Calculated properties

With BLYP, we obtain for rhombohedral ordered Sc$_{0.4}$In$_{0.4}$Ga$_{0.2}$N (space group #160) (+1.5% equibiaxial strain in (0001), other strain components zero) a directional harmonic mean hole mass ⟨1/m$_{h}$*⟩⁻¹ of 0.675 m₀, an elastic strain energy of 6.806 meV per atom and an avg. in-plane stress (+ = tension) of 5.694 GPa. Calculations on monoclinic ordered MoS$_{0.25}$Se$_{1.75}$ (space group #6) (ε_[100] = +1.2%, uniaxial) with rVV10 yield a directional harmonic mean hole mass ⟨1/m$_{h}$*⟩⁻¹ of 0.869 m₀. With DFT-LDA, we obtain for MgZnO2 (space group Pmc21) (remark: doubtful) a directional harmonic mean hole mass ⟨1/m$_{h}$*⟩⁻¹ of 0.983 m₀. Calculations on hexagonal CO$_{2}$ (space group #180) with r2SCAN meta-GGA (remark: doubtful) yield a directional harmonic mean hole mass ⟨1/m$_{h}$*⟩⁻¹ of 1.737 m₀.